Computed values

NbTaP<sub>2</sub> [Pc], ordered Pc structure with 38% unlike-atom pairs
functional: LDA
remark: doubtful: it includes the strain energy of another functional's geometry
total energy with respect to the C2-ordered phase: 0.308 meV/atom

Ga<sub>2</sub>InSc<sub>3</sub>N<sub>6</sub> [C2/m], ordered C2/m structure with 40% unlike-atom pairs
functional: PBEsol
total energy with respect to the C2-ordered phase: -11.74 meV/atom